Mn adatom on a free-standing 1H-WS2 monolayer with a V_S2 column vacancy (top and bottom S of the same column missing), where it lands by r2SCAN+rVV10 -> Bader charge of Mn 0.62 e, Hirshfeld moment of Mn 3.83 μB, net spin moment 3 μB, shortest Mn-W distance 2.60 Å
TiAlN2 (No. 141), point defect Mn_N, an ordered alloy by DFT (r2SCAN) -> Bader charge of Mn -1.51 e, magnetic moment of Mn 0.0 μB, relaxation volume 12.4 Å³, shortest Mn-Ti distance 2.00 Å, shortest Mn-Al distance 2.13 Å, shortest Mn-N distance 2.15 Å
TiC (No. 225), interstitial Mn (Mn_i) diffusion by DFT (r2SCAN) -> Bader charge of Mn (at the transition state) 0.62 e, magnetic moment of Mn (at the transition state) 0.0 μB, relaxation volume (at the transition state) 17.6 Å³, shortest Mn-C distance (at the transition state) 1.78 Å, shortest Mn-Ti distance (at the transition state) 1.90 Å